First-principles data

HISS run on Ti6N2O(10-10) surface in P-31m, 8.9 Å film finished: work function φ = 2.86 eV